Simulation summary

Na₂WTe₄O₁₂ [C2/c], neutral Te monovacancy, under tellurium-rich conditions; r2SCAN+rVV10; formation energy 5.28 eV
CaLa5S8 [I-4], neutral S vacancy, S-rich; DFT (r2SCAN); formation energy 4.42 eV
ordered CdTe₀.₈Se₀.₂ [I-4], neutral Se monovacancy, under selenium-rich conditions; r2SCAN+rVV10; formation energy 2.94 eV
Cu₄Au₅ [I4/mmm], neutral Cu monovacancy, under copper-rich conditions; DFT (r2SCAN); formation energy 0.57 eV
Cu₂InO₄ [I4₁/a], neutral O monovacancy, under oxygen-rich conditions; DFT (r2SCAN); formation energy 2.12 eV
ZnBe3Te4 [I-42m], neutral Zn vacancy, Zn-rich; r2SCAN+rVV10; formation energy 2.67 eV
MnVO₄ [C2/c], neutral Mn monovacancy, under manganese-rich conditions; r2SCAN+U; formation energy 6.90 eV
Pb3Bi2Te6 [R-3m], neutral Te vacancy, Te-rich; r2SCAN+rVV10; formation energy 1.93 eV
AgGaTe2 [I-42d], neutral Ag vacancy, Ag-rich; DFT (r2SCAN); formation energy 0.46 eV
InTi₃N₂ [P6₃/mmc], neutral N monovacancy, under nitrogen-rich conditions; DFT (r2SCAN); formation energy 3.69 eV
TiFe₂Al₅ [I4/mmm], neutral Ti monovacancy, under titanium-rich conditions; DFT (r2SCAN); formation energy 2.00 eV
Cd₂ZnSe₃ [Imm2], neutral Se monovacancy, under selenium-rich conditions; hybrid DFT (HSE06); formation energy 3.05 eV
ScSbS3 [P21/m], neutral S vacancy, S-rich; r2SCAN+rVV10; formation energy 2.28 eV
BaLa₃Se₄ [P6₃/mmc], neutral Se monovacancy, under selenium-rich conditions; r2SCAN+rVV10; formation energy 5.15 eV
Ni₂V₄O₉ [Cc], neutral Ni monovacancy, under nickel-rich conditions; r2SCAN+U; formation energy 0.62 eV
Ba₂La₂Se₅ [Pnma], neutral La monovacancy, under lanthanum-rich conditions; DFT (r2SCAN); formation energy 7.55 eV